{"formula": "InAl3Se6", "sg": "Pc", "xc": "r2SCAN meta-GGA", "formation energy from the elements [eV/atom]": -0.9}
{"formula": "Ba2TiReO6", "sg": "P4/mmm", "xc": "r2SCAN+U", "formation energy from the elements [eV/atom]": -2.9}
{"formula": "TiPO3F3", "sg": "P-1", "xc": "r2SCAN+rVV10", "formation energy from the elements [eV/atom]": -3.1}
{"formula": "SrCaGa4", "sg": "P-6m2", "xc": "r2SCAN meta-GGA", "formation energy from the elements [eV/atom]": -0.6}